DFT results

When a surface Mo atom (bonded to 2 O and 10 Mo, and to O of the adsorbate; 1.1 Å below the adsorbate-free surface's top heavy atom) beside intact adsorbed EtOH on Mo(110) slab with a p(2×1) array of O adatoms in threefold-coordinated hollows (½ monolayer) (coverage 0.89 per nm²) is calculated with r²SCAN ΔSCF on r²SCAN+rVV10 geometries, the EB(Mo 3d5/2) (EF = 0, calibrated to one experimental line) is 228.37 eV, the Mo 3d5/2 binding energy shift relative to the substrate peak is 0.48 eV, the initial-state Mo 3d5/2 chemical shift referenced to the substrate signal is 0.55 eV and the final-state term of ΔEB(Mo 3d5/2) relative to the substrate peak is -0.07 eV.